Calculations on zinc blende ZnSe (space group F-43m) (starting from the zincblende phase) with WC (remark: doubtful: it includes the strain energy of another functional's geometry) yield an energy relative to the rocksalt structure of -259.1 meV/atom.

Calculations on TiC (space group P-6m2) with RPA@r2SCAN yield an energy relative to the rocksalt structure of 705.6 meV/atom.

With r2SCAN meta-GGA, we obtain for KAt (space group F-43m) an energy relative to the rocksalt structure of 135.7 meV/atom.